Au3In (No. 139) by r2SCAN meta-GGA -> resistivity times mean free path, ρλ (in the basal plane) 9.086 10⁻¹⁶ Ω m², resistivity times mean free path, ρλ (along c) 10.92 10⁻¹⁶ Ω m²